When C14H26N2O10 (space group P1) is calculated with r²SCAN+rVV10, the nearest neighbours (H–O) is 0.98 Å, the nearest neighbours (H–N) is 1.05 Å, the nearest neighbours (C–H) is 1.08 Å and the nearest neighbours (C–O) is 1.22 Å.